Calculated properties

The Ga_{As}-O_{As} complex in zincblende gallium arsenide (charge -1, atom: As with 4 Ga at 2.43 to 2.48 Å, 3.9 Å from the defect) was studied in r2SCAN, where its net Bader charge on As in the ground state equals -0.67 e and its defect-induced change in the Bader charge on arsenic equals 0.00 e.